| compound | space group | case | method | remark | result |
|---|---|---|---|---|---|
| P4N3Cl11 | R3 | S on the N site (S_N), 1 in every 6 substituted | HSE06 hybrid DFT | - | lattice parameter c 16.53 Å; average bond length at the dopant site (2 nearest neighbors) 2.241 Å; lattice volume change on a per-atom basis 8.567 % |
| Zr2TaGe6 | C222 | - | PET-MAD-S 1.6 (machine-learned potential) | - | shear sound speed (polycrystalline) 3.043 km s⁻¹; Debye temperature (elastic) 386.4 K |
| Al2B5N7 | Cm | neutral N vacancy defect (v_N) (site 1 of 4), simulation box of 70 atoms | DD-r²SCANH | - | calculated largest energy gap near the Fermi level 1.953 eV; calculated ε(lowest unoccupied) − ε(highest occupied) 1.567 eV; cell spin magnetic moment 1 Bohr magnetons; largest on-site spin moment 0.130 Bohr magnetons |
| CaInO2Cl | C2/m | neutral In vacancy, 30-atom cell, from the pure elements | r2SCAN meta-GGA | - | formation energy 8.9 eV |
| Ba2AuInO4 | P4/mmm | neutral In-on-Au antisite defect (In_Au), 32-atom cell, μi = μi(pure element) | MACE-MPA-0 (machine-learned potential) | - | formation energy 0.1 eV |
| Ba2CaPd3O6 | Fmmm | Sb substituting for Pd (site 2 of 2), 1 in 6 | HSE06 hybrid DFT | - | unit-cell parameter a 8.977 Å; unit-cell parameter b 11.73 Å; lattice parameter c 15.16 Å; average bond length at the dopant site (4 nearest neighbors) 2.092 Å; lattice volume change on a per-atom basis 5.508 % |
| niobium monoxide (NbO) | - | (110) thin film, thickness ≈ 10 Å, Ta substituted for the outermost Nb | vdW-DF2 | - | near-Fermi-level density of states (DOS, window half-width ≈ 0.2 eV) 0.615 states/eV per atom |
| Mn3Co | I4/mmm | neutral Co vacancy defect (v_Co), simulation box of 32 atoms | r2SCAN meta-GGA | - | near-Fermi-level density of states (DOS, window half-width ≈ 0.4 eV) 1.146 states/eV per atom; near-EF spin polarization -13.84 %; cell spin magnetic moment 90.91 Bohr magnetons; largest on-site spin moment 3.347 Bohr magnetons |
| KRhTe2 | P-3m1 | (10-10)-oriented surface, thickness t = 10.6 Å | HSE06 hybrid DFT | - | calculated band-gap energy 0.6 eV |
| MoCS | Cmc21 | P on the S site (P_S), 1 in every 12 substituted | BLYP | - | near-Fermi-level density of states (DOS, window half-width ≈ 0.4 eV) 0.261 states/eV per atom |
| TiNb | Pm-3m | (110) surface, 4.6 Å film | PBEsol+DMFT | - | max. long-lived d moment (PM state) 0.182 Bohr magnetons; highest instantaneous on-site magnetic moment of the d electrons 1.814 Bohr magnetons; quasiparticle mass enhancement 1/Z 1.179 |
| La2Ni3PtGe4 | P-4m2 | - | HISS | - | near-Fermi-level density of states (DOS, window half-width ≈ 0.4 eV) 0.408 states/eV per atom |
| YCu6O8 | Fm-3m | neutral Y vacancy defect (v_Y), simulation box of 60 atoms | r2SCAN meta-GGA | - | near-Fermi-level density of states (DOS, window half-width ≈ 0.4 eV) 0.476 states/eV per atom |
| Na2MgIrO4 | P2/m | N on the O site (N_O) (6-fold site), 6.25% N doping | r2SCAN meta-GGA | - | near-Fermi-level density of states (DOS, window half-width ≈ 0.4 eV) 0.280 states/eV per atom; near-EF spin polarization -49.14 %; cell spin magnetic moment 4.934 Bohr magnetons; largest on-site spin moment 0.717 Bohr magnetons |
| ordered Zr0.5Ti0.5SeTe | - | 2D sheet | r2SCAN meta-GGA | - | near-Fermi-level density of states (DOS, window half-width ≈ 0.4 eV) 0.304 states/eV per atom |
| In5Ga2P5As2 | Cm | Ge on the Ga site (Ge_Ga) (next to 4 P), 1 in every 6 substituted | r²SCAN+D3(BJ) | doubtful | substitution energy E_sub 1.4 eV |
| RuPt2Ni2Al5 | P4mm | Sn on the Al site (Sn_Al) (site 2 of 5), 20% Sn doping | HSE06 hybrid DFT | - | near-Fermi-level density of states (DOS, window half-width ≈ 0.4 eV) 0.276 states/eV per atom |
| ZrMoSi | Pnma | (100)-oriented surface, thickness t = 10.4 Å | HISS | - | calculated band-gap energy 0.0 eV |
| Ti3MoNi2 | P4/mmm | neutral Ti-on-Ni antisite defect (Ti_Ni), 24-atom cell, μi = μi(pure element) | DFT-LDA | doubtful: it includes the strain energy of another functional's geometry | formation energy 0.8 eV |
| ZrSe2Br2 | C2/m | S on the Br site (S_Br), 1 in every 12 substituted | HSE06+D3 | - | calculated largest energy gap near the Fermi level 0.995 eV; calculated ε(lowest unoccupied) − ε(highest occupied) 0.858 eV; cell spin magnetic moment 1 Bohr magnetons; largest on-site spin moment 0.239 Bohr magnetons |
| NbRh | P4/mmm | (101)-oriented surface, thickness t = 9.1 Å | r²SCAN+D3(BJ) | - | WF 4.6 eV |
| Rb3RhH6 | Fm-3m | (110)-oriented surface, thickness t = 9.1 Å | HSE06 hybrid DFT | - | electron affinity 1.6 eV |
| In2Ga4N5As | P3 | neutral In interstitial (In_i), 36-atom cell, μi = μi(pure element) | r²SCAN+D3(BJ) | - | formation energy 7.8 eV |
| LiNbO3-type zinc metagermanate | - | Rh on the Ge site (Rh_Ge), 25% Rh doping | r2SCAN meta-GGA | - | cell spin magnetic moment 1 Bohr magnetons; largest on-site spin moment 0.522 Bohr magnetons |